Simulation summary

crystal & space group & system & functional & remark & result & lab value \\
\hline
Mg12Cd4Te15Se & R3m & - & HSEsol & - & computed VBM–CBM gap 2.6 eV & - \\
TaW7 & Im-3m & sulfur in an interstitial position & DFT-r2SCAN & sensitive to the k-mesh & binding energy (BE) of one additional S atom -4.86 eV & - \\
VAu5 & Cmmm & - & DFT-r2SCAN & - & cell volume per atom 17 Å³ per atom & - \\
ZrAuZn2 (110) surface & Fm-3m & - & DFT-r2SCAN & - & γ_surf 1.1 J/m² & - \\
V2GaC MAX phase & - & - & DFT-r2SCAN & - & theoretical density 6.47 g/cm3; energy relative to competing phases -62 meV per atom; E_coh per atom 5.52 eV atom⁻¹; DOS(E_F) 0.58 per eV per atom & density 6.39 g/cm³ (theoretical density from lattice parameters) \\
Fe6AlGe & P4/mmm & - & DFT-r2SCAN & - & E_form of the lowest-energy stoichiometric antisite pair -0.01 eV & - \\
Ta2NiAs & P2_1/m & - & DFT-r2SCAN & - & theoretical density 13.57 g/cm3; energy relative to competing phases 29 meV per atom; E_coh per atom 6.32 eV atom⁻¹; DOS(E_F) 0.47 per eV per atom & - \\
L21 Ni2HfGa (110) surface & - & - & DFT-r2SCAN & on (110), N next to Hf, H to Hf and Ni & NH3 dissociation barrier relative to the adsorbed molecule at the r2SCAN level 0.80 eV; NH3 dissociated-state energy with the fragments next to each other (r2SCAN meta-GGA) -2.22 eV; r²SCAN transition state energy for dissociative chemisorption of NH3 -0.568 eV & - \\